DFT results

1. Hf2ZrCN2 [I4mm]: DFT (PBEsol) C33 550.7 GPa, C44 159.0 GPa, Drude ħω_p (rms average over x, y and z) 6.724 eV, ħω_p,ab 7.322 eV, Drude plasma energy ħω_p along the c axis 5.331 eV, (ρλ)_avg over directions 10.15 10⁻¹⁶ Ω m²
2. SrRh2B2N [I4/mmm]: optPBE-vdW C33 309.8 GPa, C44 71.53 GPa, Poisson's ratio (Hill) 0.324, longitudinal acoustic velocity (polycrystalline average) 6.059 km/s, transverse wave speed cT in a polycrystalline solid 3.094 km/s, elastic-constant Debye temperature TD 440.3 K
3. LiCo2IO6 [R3]: DFT (PBEsol) C33 186.2 GPa, C44 92.34 GPa, Poisson's ratio (Hill) 0.276, longitudinal acoustic velocity (polycrystalline average) 6.532 km/s, transverse wave speed cT in a polycrystalline solid 3.636 km/s, elastic-constant Debye temperature TD 565.8 K
4. BaSrAgZn [R3m]: DFT (PBEsol) C33 20.14 GPa, C44 6.55 GPa, Drude ħω_p (rms average over x, y and z) 3.640 eV, ħω_p,ab 3.845 eV, Drude plasma energy ħω_p along the c axis 3.193 eV, (ρλ)_avg over directions 18.36 10⁻¹⁶ Ω m²
5. CsBiSeTe [R3m]: DFT (PBEsol) C33 54.22 GPa, C44 20.18 GPa, Poisson's ratio (Hill) 0.272, longitudinal acoustic velocity (polycrystalline average) 2.891 km/s, transverse wave speed cT in a polycrystalline solid 1.619 km/s, elastic-constant Debye temperature TD 162.0 K
6. MnMoAl [P4/nmm]: DFT (PBEsol) C33 271.6 GPa, C44 105.7 GPa, Poisson's ratio (Hill) 0.294, longitudinal acoustic velocity (polycrystalline average) 6.657 km/s, transverse wave speed cT in a polycrystalline solid 3.595 km/s, elastic-constant Debye temperature TD 504.1 K
7. RhCu2Al4 [I4/mmm]: DFT (PBEsol) C33 165.7 GPa, C44 101.1 GPa, Poisson's ratio (Hill) 0.296, longitudinal acoustic velocity (polycrystalline average) 6.315 km/s, transverse wave speed cT in a polycrystalline solid 3.397 km/s, elastic-constant Debye temperature TD 464.3 K
8. ZnPtNi2N [P4/mmm]: DFT (PBEsol) C33 231.5 GPa, C44 46.68 GPa, maximum phonon frequency at Γ (simulation cell) 603.1 1/cm, Poisson's ratio (Hill) 0.361, longitudinal acoustic velocity (polycrystalline average) 5.079 km/s, transverse wave speed cT in a polycrystalline solid 2.367 km/s
9. K3RbBeAs2 [R3m]: DFT (PBEsol) C33 43.10 GPa, C44 4.65 GPa, Poisson's ratio (Hill) 0.291, longitudinal acoustic velocity (polycrystalline average) 3.308 km/s, transverse wave speed cT in a polycrystalline solid 1.795 km/s, elastic-constant Debye temperature TD 183.3 K
10. ScInS2 [P63/mmc]: DFT (PBEsol) C33 118.5 GPa, C44 30.17 GPa, Poisson's ratio (Hill) 0.246, longitudinal acoustic velocity (polycrystalline average) 4.767 km/s, transverse wave speed cT in a polycrystalline solid 2.768 km/s, elastic-constant Debye temperature TD 329.2 K
11. LaTiNiAs2 [I-4m2]: DFT (PBEsol) C33 118.4 GPa, C44 42.48 GPa, Drude ħω_p (rms average over x, y and z) 2.541 eV, ħω_p,ab 2.625 eV, Drude plasma energy ħω_p along the c axis 2.363 eV, (ρλ)_avg over directions 17.17 10⁻¹⁶ Ω m²
12. VGeP [P4/nmm]: HISS C33 462.9 GPa, C44 114.9 GPa, Poisson's ratio (Hill) 0.191, longitudinal acoustic velocity (polycrystalline average) 7.626 km/s, transverse wave speed cT in a polycrystalline solid 4.711 km/s, elastic-constant Debye temperature TD 647.9 K
13. t-ZrO2, at 20 GPa: r2SCAN meta-GGA C33 490.8 GPa, C44 74.66 GPa, Poisson's ratio (Hill) 0.318, longitudinal acoustic velocity (polycrystalline average) 8.274 km/s, transverse wave speed cT in a polycrystalline solid 4.279 km/s, elastic-constant Debye temperature TD 653.9 K; vs expt.: ZrO2 (phase not stated) at ambient pressure: longitudinal speed of sound = 7020 m/s, or 7.02 km/s (ceramic, sample density 5.70 g/cm3), transverse speed of sound = 3660 m/s (ceramic, sample density 5.70 g/cm3); ZrO2 (tetragonal, P42/nmc) at ambient pressure: Poisson's ratio = 0.31 (TZP ceramic)
14. BaSr2In [I4/mmm]: HSE06 hybrid DFT C33 19.24 GPa, C44 12.71 GPa, Poisson's ratio (Hill) 0.234, longitudinal acoustic velocity (polycrystalline average) 2.790 km/s, transverse wave speed cT in a polycrystalline solid 1.644 km/s, elastic-constant Debye temperature TD 149.4 K
15. NiAu4Ag [P4/mmm]: BEEF-vdW C33 127.5 GPa, C44 46.81 GPa, Poisson's ratio (Hill) 0.388, longitudinal acoustic velocity (polycrystalline average) 3.133 km/s, transverse wave speed cT in a polycrystalline solid 1.339 km/s, elastic-constant Debye temperature TD 174.1 K
16. Zr3Sc2Zn [P4/mmm]: DFT (PBEsol) C33 110.0 GPa, C44 54.39 GPa, Poisson's ratio (Hill) 0.315, longitudinal acoustic velocity (polycrystalline average) 4.811 km/s, transverse wave speed cT in a polycrystalline solid 2.502 km/s, elastic-constant Debye temperature TD 302.1 K